DFT results

1. bare C54-phase TiSi2(001), surface Ti atom (bonded to H and 8 Si, and to Si of the adsorbate; level with the adsorbate-free surface's top heavy atom) beside reacted SiH2Cl2 (split into SiH2 (on Si and Ti) and 2 × Cl (on Ti)), surface coverage 0.64 nm⁻²: PBEsol ΔSCF on r2SCAN+rVV10 geometries (remark: its lab check passed, but had no case like this; the thin slab distorts; the surface is metastable, as it has a lower form; its calibration, in a metal, may not carry over; other products may be lower) binding energy E_b of the titanium 2p3/2 level with respect to the Fermi energy after calibration to one experimental line 453.79 eV
2. clean TiN(100) surface, surface Ti atom (bonded to H and 5 N; 0.1 Å above the adsorbate-free surface's top heavy atom) beside adsorbed atomic H, surface coverage 0.86 nm⁻²: r2SCAN ΔSCF on r2SCAN+rVV10 geometries (remark: its lab check passed, but had no case like this; its calibration, in a metal, may not carry over) binding energy E_b of the titanium 2p3/2 level with respect to the Fermi energy after calibration to one experimental line 455.01 eV
3. TiN(001)/a-HfO2/TiN(001) MIM structure with 5.2 added oxygen atoms per nm², Ti atom (bonded to 5 O at 1.80 to 2.22 Å and 1 N at 2.29 Å; 3.4 Å from the defect's centre; 2.1 Å into the amorphous HfO2 from the electrode's outer plane) at Cl on N's site (in the electrode's outer plane) in a stack: r2SCAN ΔSCF (remark: atoms' shifts narrowly missed their lab check; one small model of the interface; the stack has a lower, rebuilt form; includes a wider rearrangement of the stack; atoms move off their sites; a final state screened by an electron from the metal, up to 1 eV under the poorly screened one) binding energy of the titanium 2p3/2 core level from the Fermi energy, calibrated using one experimental line 456.78 eV, Ti 2p BE shift vs. the mean BE inside the defect-free electrode 1.72 eV
4. clean anatase TiO2(101), surface Ti atom (bonded to 6 O, and to F of the adsorbate; 1.5 Å below the adsorbate-free surface's top heavy atom) beside reacted F2 (split into 2 × F (on Ti)), surface coverage 0.86 nm⁻²: PBEsol ΔSCF on r2SCAN+rVV10 geometries (remark: its lab check passed, but had no case like this; its calibration, in a metal, may not carry over; other products may be lower; less sure for a transition metal in a compound) Ti 2p3/2 XPS binding energy referred to the vacuum level of the surface before adsorption and calibrated to a single measured peak 463.25 eV
5. orthorhombic Hf0.5Zr0.5O2 slab between the (111) surfaces of two TiN electrodes, Ti atom (bonded to 3 N at 2.05 to 2.08 Å and 1 O at 2.24 Å; in the electrode's outer plane that the polarization points away from) in a stack: PBEsol ΔSCF on r2SCAN geometries (remark: atoms' shifts narrowly missed their lab check; one small model of the interface; the stack's own moments are left out) binding energy of the titanium 2p3/2 core level from the Fermi energy, calibrated using one experimental line 454.98 eV, Ti 2p core-level shift relative to the mean binding energy inside the electrode -0.58 eV, titanium 2p binding energy shift excluding final-state screening, measured from the average line inside the electrode -0.55 eV, screening part of the Ti 2p XPS chemical shift, measured from the mean peak position inside the electrode -0.03 eV